- Y$_{7}$V$_{8}$SbO$_{32}$ (100) surface (space group #82): r2SCAN meta-GGA (remark: perhaps lowered by a distortion) surface energy 1.3 J/m2
- Au$_{3}$HfTe$_{4}$ (space group #12): r2SCAN meta-GGA net spin moment 0.0 μB/atom